DFT results

According to DFT (PBEsol), the (110) surface plane of Ag1 Ru3 [P4/mmm] (t_film = 3.8 Å) has a density of states within about 0.2 eV of the Fermi level of 1.762 states/eV per atom.
According to r²SCAN+rVV10, B8 Co1 Fe6 Ni1 [Pm] has a net magnetic moment of 0.5 μB per atom.